Simulation summary

ordered Hg0.75Zn0.25S0.75Te0.25 in R3m
functional: r2SCAN meta-GGA
remark: doubtful: the gap is so narrow that the bands may be inverted
hole mass (harmonic mean over directions): 0.092 m_e

Mg4SnSe2Te3 in R3m
functional: TASK
mean electron effective mass: 0.31 electron masses

Pb2SnMgSe4 in Pm
functional: vdW-DF
mean electron effective mass: 0.53 electron masses

cubic antiperovskite Mg3NSb
functional: r2SCAN meta-GGA
remark: without LO-TO splitting
highest zone-center phonon frequency: 461 cm⁻¹

LaPd4Al3 in R-3m
functional: SG4
formation energy: -0.9 eV per atom

Ba3Sr3P3ICl2 in Cm
functional: DFT (PBEsol)
theoretical band gap: 1.2 eV

ordered Mg0.25Cd0.25Zn0.5Se0.5S0.5 in C2, -0.75% equibiaxial strain in (001)
functional: r2SCAN meta-GGA
volume: 23 Å³ per atom

Cu2AlBS4 in I-4, (001) plane strained biaxially by +1.6%, remaining dimensions unchanged
functional: HISS
theoretical smallest direct gap: 3.519 eV
energy relative to the unstrained cell: 5.295 meV/atom
mean in-plane stress, positive in tension: 3.139 GPa